Calculated properties

r2SCAN + SOC run on MgCdSn2As4 (space group I-4), holes (remark: The undoped crystal's own electrons and holes change the coefficient by 10 μV/K or more up to 10¹⁸ per cm³ at 600 K and up to 10¹⁹ at 900 K, and the second set's often at heavier doping and lower temperature too. Those values, of which some even have their sign reversed, hang on the gap, and on giving electrons and holes the same relaxation time. r2SCAN usually makes a gap too narrow. HSE06 gives these bands a gap of 0.80 eV) finished: thermoelectric power at 600 K and a carrier density of 1e+18 cm⁻³ = 550 μV/K, thermoelectric power at 600 K and a carrier density of 1e+19 cm⁻³ = 387 μV/K, thermoelectric power at 600 K and a carrier density of 1e+20 cm⁻³ = 210 μV/K, thermoelectric power at 600 K and a carrier density of 1e+21 cm⁻³ = 88 μV/K
HSE06 + SOC run on Na2PtS2 (space group Cmc2_1), electron carriers finished: thermoelectric power at 600 K and a carrier density of 1e+18 cm⁻³ = -669 μV/K, thermoelectric power at 600 K and a carrier density of 1e+19 cm⁻³ = -471 μV/K, thermoelectric power at 600 K and a carrier density of 1e+20 cm⁻³ = -276 μV/K, thermoelectric power at 600 K and a carrier density of 1e+21 cm⁻³ = -112 μV/K
r2SCAN + SOC run on W2MoS6 (space group P3m1), p-type conduction (remark: The undoped crystal's own electrons and holes change the coefficient by 10 μV/K or more up to 10¹⁸ per cm³ at 900 K, and the second set's often at heavier doping and lower temperature too. Those values hang on the gap, and on giving electrons and holes the same relaxation time. r2SCAN usually makes a gap too narrow. HSE06 gives these bands a gap of 1.35 eV) finished: thermoelectric power at 600 K and a carrier density of 1e+18 cm⁻³ = 542 μV/K, thermoelectric power at 600 K and a carrier density of 1e+19 cm⁻³ = 344 μV/K, thermoelectric power at 600 K and a carrier density of 1e+20 cm⁻³ = 157 μV/K, thermoelectric power at 600 K and a carrier density of 1e+21 cm⁻³ = 64 μV/K
r2SCAN + SOC run on Ga4AlSb5 (space group R3m), electrons (remark: The undoped crystal's own electrons and holes change the coefficient by 10 μV/K or more up to 10¹⁸ per cm³ at 900 K, and the second set's often at heavier doping and lower temperature too. Those values hang on the gap, and on giving electrons and holes the same relaxation time. r2SCAN usually makes a gap too narrow. HSE06 gives these bands a gap of 0.76 eV) finished: thermoelectric power at 600 K and a carrier density of 1e+18 cm⁻³ = -354 μV/K, thermoelectric power at 600 K and a carrier density of 1e+19 cm⁻³ = -244 μV/K, thermoelectric power at 600 K and a carrier density of 1e+20 cm⁻³ = -139 μV/K
HSE06 + SOC run on Y2MgGe2 (space group P4/mbm), p-type conduction finished: thermoelectric power at 600 K and a carrier density of 1e+18 cm⁻³ = 3 μV/K, thermoelectric power at 600 K and a carrier density of 1e+19 cm⁻³ = 3 μV/K, thermoelectric power at 600 K and a carrier density of 1e+20 cm⁻³ = 3 μV/K, thermoelectric power at 600 K and a carrier density of 1e+21 cm⁻³ = 2 μV/K
r2SCAN + SOC run on Cu2MgSiSe3S (space group Cm), p-type conduction finished: thermoelectric power at 600 K and a carrier density of 1e+18 cm⁻³ = 709 μV/K, thermoelectric power at 600 K and a carrier density of 1e+19 cm⁻³ = 512 μV/K, thermoelectric power at 600 K and a carrier density of 1e+20 cm⁻³ = 320 μV/K, thermoelectric power at 600 K and a carrier density of 1e+21 cm⁻³ = 165 μV/K
r2SCAN + SOC run on MgZnPtO4 (space group Imma), holes finished: thermoelectric power at 600 K and a carrier density of 1e+18 cm⁻³ = 673 μV/K, thermoelectric power at 600 K and a carrier density of 1e+19 cm⁻³ = 475 μV/K, thermoelectric power at 600 K and a carrier density of 1e+20 cm⁻³ = 280 μV/K, thermoelectric power at 600 K and a carrier density of 1e+21 cm⁻³ = 112 μV/K
r2SCAN + SOC run on K2HfF6 (space group C2/c), p-type conduction (remark: The holes are so heavy that they may hop rather than move in bands, which the calculation assumes) finished: thermoelectric power at 600 K and a carrier density of 1e+18 cm⁻³ = 821 μV/K, thermoelectric power at 600 K and a carrier density of 1e+19 cm⁻³ = 622 μV/K, thermoelectric power at 600 K and a carrier density of 1e+20 cm⁻³ = 424 μV/K, thermoelectric power at 600 K and a carrier density of 1e+21 cm⁻³ = 221 μV/K
HSE06 + SOC run on Ag2ZnSiS4 (space group Pc), electron carriers finished: thermoelectric power at 600 K and a carrier density of 1e+18 cm⁻³ = -396 μV/K, thermoelectric power at 600 K and a carrier density of 1e+19 cm⁻³ = -207 μV/K, thermoelectric power at 600 K and a carrier density of 1e+20 cm⁻³ = -68 μV/K
HSE06 + SOC run on Sc4SeS5 (space group C2/m), holes finished: thermoelectric power at 600 K and a carrier density of 1e+18 cm⁻³ = 636 μV/K, thermoelectric power at 600 K and a carrier density of 1e+19 cm⁻³ = 440 μV/K, thermoelectric power at 600 K and a carrier density of 1e+20 cm⁻³ = 254 μV/K, thermoelectric power at 600 K and a carrier density of 1e+21 cm⁻³ = 103 μV/K
r2SCAN + SOC run on LaYS2F2 (space group P4mm), electron carriers finished: thermoelectric power at 600 K and a carrier density of 1e+18 cm⁻³ = -496 μV/K, thermoelectric power at 600 K and a carrier density of 1e+19 cm⁻³ = -301 μV/K, thermoelectric power at 600 K and a carrier density of 1e+20 cm⁻³ = -126 μV/K
r2SCAN + SOC run on CuTe2Br (space group P21/c), holes (remark: The undoped crystal's own electrons and holes change the coefficient by 10 μV/K or more up to 10¹⁸ per cm³ at 600 K and up to 10²⁰ at 900 K, and the second set's often at heavier doping and lower temperature too. Those values, of which some even have their sign reversed, hang on the gap, and on giving electrons and holes the same relaxation time. r2SCAN usually makes a gap too narrow. HSE06 gives these bands a gap of 1.25 eV) finished: thermoelectric power at 600 K and a carrier density of 1e+18 cm⁻³ = 461 μV/K, thermoelectric power at 600 K and a carrier density of 1e+19 cm⁻³ = 541 μV/K, thermoelectric power at 600 K and a carrier density of 1e+20 cm⁻³ = 347 μV/K, thermoelectric power at 600 K and a carrier density of 1e+21 cm⁻³ = 153 μV/K